Relaxed structures from a DFT study of C on Al's site next to Zn on Al's site in Al2O3 (R-3c)

They can include metastable forms, forms that only their symmetry keeps from distorting, and reference structures, such as a clean host or a free molecule. Many lattices were held, and may come from another functional. Learned potentials proposed many of the starting structures, and made any amorphous part.

A supercell with the defect (74 Al, 1 C, 114 O and 1 Zn atoms, charge +2, net moment 2 μB), relaxed in HSE06:
190
Lattice="4.7596 10.9917 -4.3321 7.1393 -9.6178 -4.3321 -11.8989 -1.374 -4.3321" pbc="T T T"
Al 0.003 -0.026 -11.112
Al 0.017 -2.772 -10.612
Al -2.373 1.385 -10.585
Al 2.38 1.387 -10.591
O -0.913 -4.154 -9.792
O -3.117 -2.873 -9.787
O -0.689 -1.27 -9.824
O -3.293 0 -9.75
O 1.487 -0.01 -9.756
O -0.903 4.155 -9.769
O -3.094 5.399 -9.753
O -3.114 -5.38 -9.74
O 1.654 -2.868 -9.745
O 4.035 -1.267 -9.736
O 6.211 -0.002 -9.739
O -0.727 1.263 -9.722
O 4.029 1.263 -9.74
O -3.096 2.865 -9.733
O 1.657 2.877 -9.748
Al -2.326 -1.44 -8.969
Al -4.766 -5.485 -8.905
Al 0.008 -5.506 -8.926
Al 2.4 -1.399 -8.909
Al 7.137 -1.375 -8.907
Al 4.769 2.75 -8.907
Al -4.756 2.766 -8.893
Al 0.014 2.792 -8.895
Al -2.39 6.873 -8.901
Al -2.37 -4.136 -8.451
Al 0.108 0.011 -8.5
Al -4.843 0.086 -8.487
Al -4.756 -8.228 -8.404
Al 2.381 -4.136 -8.431
Al 4.749 -0.001 -8.407
Al 9.523 -0.002 -8.402
Al -2.362 4.148 -8.43
Al 2.403 4.113 -8.418
Al -4.751 8.241 -8.427
O -4.013 -1.43 -7.788
O -1.6 -0.144 -7.791
O -1.613 -2.656 -7.732
O -3.842 -9.615 -7.571
O -1.652 -8.355 -7.575
O -6.403 -8.349 -7.568
O 0.74 -6.773 -7.585
O -4.02 -6.731 -7.575
O -6.209 -5.464 -7.573
O -1.444 -5.498 -7.586
O 3.304 -5.491 -7.569
O 0.734 -4.259 -7.594
O 5.479 -4.211 -7.58
O -6.465 -2.642 -7.579
O 3.078 -2.638 -7.573
O 7.862 -2.636 -7.592
O 0.869 -1.371 -7.554
O 5.674 -1.367 -7.57
O 10.447 -1.382 -7.599
O -6.451 -0.117 -7.589
O 3.085 -0.12 -7.576
O 7.864 -0.111 -7.58
O -4.147 1.469 -7.587
O 0.733 1.489 -7.581
O 5.496 1.471 -7.57
O 10.248 1.493 -7.585
O 3.313 2.74 -7.581
O -6.232 2.758 -7.573
O 8.071 2.76 -7.588
O -1.357 2.878 -7.611
O -4.005 3.997 -7.57
O 0.781 4.044 -7.577
O 5.495 4.001 -7.588
O -6.395 5.606 -7.593
O -1.631 5.645 -7.599
O 3.133 5.611 -7.574
O -3.838 6.862 -7.585
O 0.954 6.905 -7.616
O -6.395 8.123 -7.61
O -1.691 8.147 -7.569
O -4.036 9.732 -7.581
O -4.012 -4.187 -7.55
Zn -2.352 1.411 -6.872
Al 2.391 -6.88 -6.751
Al -4.859 -2.764 -6.769
Al -0.064 -2.804 -6.846
Al 9.523 -2.754 -6.759
Al 7.163 1.39 -6.773
Al -7.122 -6.859 -6.739
Al -2.367 -6.861 -6.742
Al 4.739 -2.737 -6.743
Al -7.145 1.382 -6.741
Al 2.369 1.379 -6.735
Al -4.752 5.479 -6.743
Al 0.015 5.497 -6.742
Al 4.776 5.467 -6.715
Al -2.408 9.626 -6.711
Al -4.731 -5.488 -6.26
Al 0.013 -5.508 -6.272
Al -7.175 -1.362 -6.259
Al 2.338 -1.368 -6.255
Al 7.136 -1.397 -6.278
Al 4.748 2.74 -6.267
Al -9.516 2.754 -6.255
Al -2.384 6.865 -6.252
Al 7.152 6.862 -6.258
Al 2.378 -9.626 -6.222
Al 4.759 -5.48 -6.248
Al -4.743 2.723 -6.241
Al -0.013 2.755 -6.248
Al 2.396 6.871 -6.222
O 4.029 -9.731 -5.403
O 1.658 -8.133 -5.423
O 6.411 -8.117 -5.398
O -0.914 -6.862 -5.412
O 3.837 -6.873 -5.425
O -3.082 -5.567 -5.418
O 1.65 -5.601 -5.418
O 6.407 -5.592 -5.394
O -5.407 -3.958 -5.396
O -0.729 -3.976 -5.426
O 4.012 -3.999 -5.417
O -8.058 -2.75 -5.417
O 1.353 -2.705 -5.41
O 6.207 -2.739 -5.406
O -3.048 -2.528 -5.41
O -10.25 -1.489 -5.42
O -5.462 -1.51 -5.431
O 4 -1.487 -5.419
C -2.399 -1.398 -5.408
O -1.104 -1.38 -5.408
O -3.056 -0.299 -5.389
O -7.871 0.108 -5.406
O 1.607 0.109 -5.404
O 6.417 0.085 -5.375
O -5.666 1.334 -5.408
O -10.44 1.386 -5.398
O 3.824 1.364 -5.417
O -7.861 2.623 -5.414
O 1.648 2.638 -5.409
O 6.401 2.644 -5.444
O -5.478 4.222 -5.419
O -0.73 4.249 -5.408
O 4.032 4.228 -5.418
O -3.299 5.495 -5.417
O 1.459 5.507 -5.42
O 6.227 5.494 -5.412
O -0.721 6.771 -5.434
O 4.044 6.756 -5.415
O 1.657 8.358 -5.412
O 6.409 8.357 -5.444
O 3.84 9.624 -5.412
O -0.905 1.394 -5.332
O -3.145 2.609 -5.318
Al 4.762 -8.234 -4.565
Al 2.371 -4.123 -4.582
Al -9.524 0.001 -4.568
Al 4.712 -0.012 -4.563
Al -2.384 4.139 -4.567
Al 2.378 4.127 -4.572
Al 4.772 8.242 -4.578
Al -2.31 -4.173 -4.517
Al -4.833 -0.035 -4.51
Al 0.009 0.094 -4.491
Al 2.386 -6.859 -4.094
Al 4.735 -2.758 -4.105
Al -7.151 1.375 -4.089
Al 2.378 1.395 -4.083
Al -0.008 5.497 -4.09
Al 4.759 5.494 -4.08
Al -4.839 -2.755 -3.995
Al 0.042 -2.821 -4.026
Al -2.325 1.478 -4.042
O 3.124 -5.379 -3.251
O 3.08 -2.856 -3.269
O 0.678 -1.259 -3.288
O -4.007 1.212 -3.282
O 3.103 5.38 -3.259
O 0.936 -4.159 -3.241
O -1.623 -2.849 -3.242
O -4.044 -1.296 -3.228
O -6.225 -0.012 -3.239
O -1.482 0.028 -3.228
O 3.272 -0.001 -3.249
O 0.737 1.274 -3.207
O -1.628 2.908 -3.208
O 3.104 2.864 -3.243
O 0.923 4.132 -3.242
Al -2.375 -1.366 -2.352
Al 2.358 -1.376 -2.415
Al 0.016 2.777 -2.373
Al -0.008 0.021 -1.882

A supercell with the defect (74 Al, 1 C, 114 O and 1 Zn atoms, charge +2), relaxed in HSE06:
190
Lattice="4.7596 10.9917 -4.3321 7.1393 -9.6178 -4.3321 -11.8989 -1.374 -4.3321" pbc="T T T"
O 0.998 1.214 -11.876
Al -0.007 -0.07 -11.061
Al 0.004 -2.764 -10.587
Al 2.397 1.316 -10.554
Al -2.445 1.39 -10.552
O -0.734 -1.253 -9.751
O -0.729 1.309 -9.776
O 1.607 2.841 -9.773
O -0.889 4.099 -9.774
O -3.105 5.389 -9.751
O -3.109 -5.378 -9.746
O -0.921 -4.114 -9.742
O -3.102 -2.852 -9.75
O 1.654 -2.866 -9.746
O 4.04 -1.272 -9.743
O -3.31 0.003 -9.744
O 1.455 -0.025 -9.705
O 6.224 -0.003 -9.745
O 4.034 1.255 -9.747
O -3.134 2.878 -9.706
Al -0.019 -5.51 -8.915
Al -2.389 -1.365 -8.908
Al 2.394 -1.392 -8.897
Al 7.146 -1.383 -8.904
Al -4.788 2.749 -8.896
Al 4.751 2.738 -8.902
Al -2.371 6.874 -8.901
Al -4.69 -5.453 -8.829
Al -0.002 2.75 -8.788
Al -2.359 -4.097 -8.425
Al 2.364 -4.121 -8.442
Al -4.776 0.005 -8.421
Al 0.016 -0.022 -8.411
Al 4.768 -0.013 -8.421
Al 9.511 0.018 -8.421
Al -2.406 4.121 -8.408
Al 2.386 4.151 -8.405
Al -4.751 8.216 -8.413
O -1.695 -8.363 -7.599
O 0.709 -6.769 -7.586
O -6.195 -5.524 -7.604
O -1.435 -5.467 -7.575
O 3.307 -5.542 -7.585
O 5.489 -4.273 -7.553
O -4.014 -4.178 -7.571
O 0.744 -4.24 -7.575
O 3.119 -2.663 -7.578
O -6.406 -2.641 -7.584
O -1.642 -2.617 -7.583
O 7.873 -2.618 -7.586
O -3.835 -1.357 -7.581
O 0.929 -1.393 -7.576
O 5.689 -1.383 -7.575
O 10.444 -1.349 -7.582
O -6.423 -0.112 -7.574
O -1.643 -0.092 -7.584
O 3.12 -0.13 -7.585
O 7.867 -0.1 -7.583
O -4.051 1.484 -7.584
O 0.715 1.477 -7.564
O 5.471 1.485 -7.584
O 10.257 1.524 -7.607
O 3.282 2.746 -7.594
O 8.003 2.741 -7.572
O -6.231 2.75 -7.578
O -1.46 2.757 -7.565
O -4.047 4.014 -7.573
O 0.735 4.006 -7.56
O 5.464 4.015 -7.582
O -6.41 5.61 -7.582
O -1.641 5.594 -7.587
O 3.119 5.629 -7.58
O -3.827 6.856 -7.584
O 0.928 6.89 -7.581
O -6.4 8.105 -7.576
O -1.64 8.122 -7.58
O -3.999 9.689 -7.571
O -6.594 -8.345 -7.545
O -3.936 -6.603 -7.542
Zn -4.762 -8.24 -7.127
Al -2.405 1.383 -6.766
Al 2.385 1.355 -6.763
Al 2.347 -6.901 -6.735
Al -7.203 -6.828 -6.727
Al -2.318 -6.833 -6.729
Al 0.007 -2.756 -6.747
Al 4.775 -2.757 -6.742
Al -4.762 -2.718 -6.736
Al 9.523 -2.725 -6.749
Al -7.164 1.384 -6.734
Al 7.109 1.36 -6.737
Al -4.768 5.495 -6.747
Al 0.012 5.516 -6.728
Al 4.75 5.507 -6.73
Al -2.358 9.603 -6.735
Al 2.381 -9.621 -6.253
Al 0.01 -5.483 -6.259
Al 4.712 -5.485 -6.282
Al -7.146 -1.362 -6.258
Al -2.385 -1.38 -6.271
Al 2.399 -1.394 -6.264
Al 7.148 -1.384 -6.261
Al -4.788 2.743 -6.263
Al 4.753 2.76 -6.259
Al -2.373 6.872 -6.26
Al 2.385 6.889 -6.257
Al 7.117 6.879 -6.251
Al -4.719 -5.446 -6.221
Al 0.009 2.752 -6.204
O 6.478 -7.982 -5.485
C 7.137 -6.868 -5.487
O 6.492 -5.754 -5.451
O 1.668 0.097 -5.455
O -3.125 2.625 -5.451
O 1.458 5.52 -5.456
O 4.052 -9.687 -5.415
O 1.646 -8.131 -5.417
O -0.926 -6.874 -5.421
O 3.844 -6.864 -5.417
O -3.088 -5.595 -5.373
O 1.653 -5.609 -5.417
O -5.488 -4.002 -5.414
O -0.724 -4.001 -5.415
O 4.047 -4.037 -5.404
O 6.238 -2.79 -5.414
O -8.063 -2.746 -5.417
O -3.302 -2.734 -5.41
O 1.463 -2.748 -5.406
O -10.262 -1.474 -5.419
O -5.499 -1.482 -5.415
O -0.732 -1.488 -5.422
O 4.049 -1.509 -5.419
O -7.92 0.109 -5.408
O -3.12 0.102 -5.422
O 6.414 0.102 -5.414
O -10.619 1.361 -5.443
O -5.715 1.372 -5.416
O -0.923 1.386 -5.374
O 3.856 1.364 -5.428
O -7.932 2.63 -5.421
O 1.66 2.613 -5.406
O 6.395 2.633 -5.411
O -5.497 4.228 -5.408
O -0.731 4.224 -5.402
O 4.015 4.237 -5.415
O -3.311 5.499 -5.421
O 6.205 5.501 -5.413
O -0.735 6.747 -5.405
O 4.032 6.778 -5.418
O 1.66 8.383 -5.417
O 6.409 8.369 -5.419
O 3.848 9.653 -5.408
Al 0.008 -0.025 -4.66
Al -2.393 4.14 -4.66
Al -2.374 -4.101 -4.561
Al 2.379 -4.12 -4.563
Al -4.795 -0.002 -4.573
Al 4.778 -0.022 -4.576
Al 2.349 4.153 -4.591
Al 4.756 8.247 -4.565
Al 4.685 -8.207 -4.493
Al -9.524 -0.068 -4.496
Al 2.341 -6.859 -4.08
Al -0.002 -2.76 -4.108
Al 4.776 -2.757 -4.093
Al -4.752 -2.74 -4.087
Al -2.424 1.291 -4.144
Al -7.17 1.367 -4.098
Al 2.475 1.394 -4.148
Al 0.017 5.477 -4.062
Al 4.757 5.505 -4.093
O 0.759 -1.229 -3.255
O -6.23 0 -3.251
O 3.313 -0.006 -3.264
O 0.845 1.067 -3.302
O -4.047 1.254 -3.261
O -1.886 2.862 -3.3
O 1 4.202 -3.303
O 3.139 5.428 -3.254
O 3.07 -5.374 -3.243
O 0.916 -4.104 -3.244
O 3.121 -2.865 -3.249
O -1.638 -2.833 -3.249
O -4.03 -1.249 -3.245
O -1.437 0.023 -3.228
O 3.098 2.856 -3.236
Al -2.384 -1.364 -2.403
Al 2.419 -1.378 -2.402
Al 0.012 -0.042 -1.951
Al 2.334 4.181 -2.036
